First-principles data

When Cd2BeBr6 (#15) is calculated with r2SCAN+rVV10, the Cd-site V_zz is 8.80 ×10²¹ V/m², the (V_xx − V_yy)/V_zz at the Cd site is 0.88, the Be-site V_zz is 0.081 ×10²¹ V/m², the (V_xx − V_yy)/V_zz at the Be site is 0.21, the magnitude of e²qQ/h at the Be site is 0.104 MHz and the max. NQR freq. (Be) is 0.052 MHz. We ran r2SCAN+rVV10 on Ag4ZnCl6 (#9) and found that its Zn-site V_zz is 1.73 ×10²¹ V/m², its (V_xx − V_yy)/V_zz at the Zn site is 0.83, its magnitude of e²qQ/h at the Zn site is 5.10 MHz and its max. NQR freq. (Zn) is 1.39 MHz. We ran DFT (r2SCAN) on Ca2Ni3AuGe4 (P-4m2) and found that its Ca-site V_zz is 0.72 ×10²¹ V/m², its (V_xx − V_yy)/V_zz at the Ca site is 0.33, its magnitude of e²qQ/h at the Ca site is 0.705 MHz and its max. NQR freq. (Ca) is 0.150 MHz. We ran DFT (r2SCAN) on CaYAsS (#160) and found that its Ca-site V_zz is 0.039 ×10²¹ V/m², its (V_xx − V_yy)/V_zz at the Ca site is 0.00, its magnitude of e²qQ/h at the Ca site is 0.039 MHz, its max. NQR freq. (Ca) is 0.008 MHz, its Y-site V_zz is 1.11 ×10²¹ V/m² and its (V_xx − V_yy)/V_zz at the Y site is 0.00. When Tl8HfMo6O24 (#12) is calculated with DFT (r2SCAN), the Hf-site V_zz is 9.32 ×10²¹ V/m², the (V_xx − V_yy)/V_zz at the Hf site is 0.86, the magnitude of e²qQ/h at the Hf site is 759 MHz and the max. NQR freq. (Hf) is 150 MHz. When Cu6TaVS8 (#115) is calculated with DFT (r2SCAN), the Ta-site V_zz is -1.50 ×10²¹ V/m², the (V_xx − V_yy)/V_zz at the Ta site is 0.00, the magnitude of e²qQ/h at the Ta site is 115 MHz, the max. NQR freq. (Ta) is 24.7 MHz, the V-site V_zz is 0.37 ×10²¹ V/m² and the (V_xx − V_yy)/V_zz at the V site is 0.00. When Rb3LaAc2S6 (C2/m) is calculated with r2SCAN+rVV10, the La-site V_zz is 6.19 ×10²¹ V/m², the (V_xx − V_yy)/V_zz at the La site is 0.12, the magnitude of e²qQ/h at the La site is 30.8 MHz, the max. NQR freq. (La) is 6.60 MHz, the Ac-site V_zz is 15.2 ×10²¹ V/m² and the (V_xx − V_yy)/V_zz at the Ac site is 0.13. When La2Cu5Ga3 (Ibam) is calculated with DFT (r2SCAN), the La-site V_zz is 3.62 ×10²¹ V/m², the (V_xx − V_yy)/V_zz at the La site is 0.48, the magnitude of e²qQ/h at the La site is 18.0 MHz and the max. NQR freq. (La) is 3.77 MHz. We ran DFT (r2SCAN) on La3Bi5O12 (#217) and found that its La-site V_zz is -14.0 ×10²¹ V/m², its (V_xx − V_yy)/V_zz at the La site is 0.00, its magnitude of e²qQ/h at the La site is 69.5 MHz and its max. NQR freq. (La) is 14.9 MHz. We ran DFT (r2SCAN) on CaAl3Ge (#107) and found that its Ca-site V_zz is 0.04 ×10²¹ V/m², its Ge-site V_zz is 1.16 ×10²¹ V/m², its (V_xx − V_yy)/V_zz at the Ge site is 0.02, its magnitude of e²qQ/h at the Ge site is 5.51 MHz and its max. NQR freq. (Ge) is 0.919 MHz. We ran r2SCAN+rVV10 on Na3Tl3SnI8 (R-3m) and found that its Sn-site V_zz is 0.25 ×10²¹ V/m² and its (V_xx − V_yy)/V_zz at the Sn site is 0.00. When KTl2LaCl6 (#14) is calculated with r2SCAN+rVV10, the K-site V_zz is 1.05 ×10²¹ V/m², the (V_xx − V_yy)/V_zz at the K site is 0.33, the magnitude of e²qQ/h at the K site is 1.54 MHz, the max. NQR freq. (K) is 0.782 MHz, the Tl-site V_zz is 4.69 ×10²¹ V/m² and the (V_xx − V_yy)/V_zz at the Tl site is 0.60. We ran r2SCAN+rVV10 on C4H4ClN3 (#64) and found that its Cl-site V_zz is 35.8 ×10²¹ V/m², its (V_xx − V_yy)/V_zz at the Cl site is 0.11, its magnitude of e²qQ/h at the Cl site is 70.8 MHz and its max. NQR freq. (Cl) is 35.5 MHz. We ran DFT (r2SCAN) on Sc6Bi2As (#189) and found that its Bi-site V_zz is -0.60 ×10²¹ V/m², its (V_xx − V_yy)/V_zz at the Bi site is 0.32, its magnitude of e²qQ/h at the Bi site is 6.07 MHz, its max. NQR freq. (Bi) is 1.00 MHz, its As-site V_zz is -7.50 ×10²¹ V/m² and its (V_xx − V_yy)/V_zz at the As site is 0.02. We ran DFT (r2SCAN) on CsRb2KAu4 (R-3m) and found that its Cs-site V_zz is -0.26 ×10²¹ V/m², its (V_xx − V_yy)/V_zz at the Cs site is 0.00, its magnitude of e²qQ/h at the Cs site is 0.022 MHz, its max. NQR freq. (Cs) is 0.005 MHz, its Rb-site V_zz is 0.32 ×10²¹ V/m² and its (V_xx − V_yy)/V_zz at the Rb site is 0.00. We ran r2SCAN+rVV10 on CsNa2LaCl6 (#146) and found that its Cs-site V_zz is 6.42 ×10²¹ V/m², its (V_xx − V_yy)/V_zz at the Cs site is 0.00, its magnitude of e²qQ/h at the Cs site is 0.532 MHz, its max. NQR freq. (Cs) is 0.114 MHz, its La-site V_zz is 1.38 ×10²¹ V/m² and its (V_xx − V_yy)/V_zz at the La site is 0.00.